DFT results

| Compound | System | Theory | Remark | E_seg^FS, interstitial solute from bulk Cu to the Ta₂N fracture surface (negative = bound) [eV] |
|---|---|---|---|---|
| boron at the commensurate interface between Cu(111) and the Ta-terminated (0001) surface of trigonal Ta₂N | 1 solute per 0.72 nm², 13:9 surface unit cell match, twist angle 13.9°, Ta₂N strain -1.2% and -1.2% | r2SCAN meta-GGA | not checked against measurements; an idealized interface, with no sites tried inside the Ta2N; the conductor would break within itself first | -1.41 |